Calculated properties

[PET-OMat-S (machine-learned potential)] NiCu2Ru6 intermetallic (Immm): transverse speed of sound in a polycrystal = 3.210 km/s, elastic Debye temperature = 452.3 K
[MACE-MPA-0 (machine-learned potential)] ordered TiTa1.5Nb0.5Mn3 (I4mm): transverse speed of sound in a polycrystal = 3.039 km/s, elastic Debye temperature = 420.1 K
[MEAM (force field)] Mn2FeCo7 intermetallic (P1): transverse speed of sound in a polycrystal = 2.393 km/s, elastic Debye temperature = 359.1 K
[PBEsol] Zr2ZnAl intermetallic (Amm2): transverse speed of sound in a polycrystal = 3.148 km/s, elastic Debye temperature = 392.2 K
[PET-OMAD-S (machine-learned potential)] Y3CuZnAg intermetallic (I4/mmm): transverse speed of sound in a polycrystal = 2.148 km/s, elastic Debye temperature = 256.6 K
[r2SCAN] Sc4AsTe3Se (Cm): transverse speed of sound in a polycrystal = 2.702 km/s, elastic Debye temperature = 301.3 K
[PET-MAD-S 1.6 (machine-learned potential)] Al8Ga4PtPdLa2 (I4/mmm): transverse speed of sound in a polycrystal = 3.057 km/s, elastic Debye temperature = 379.1 K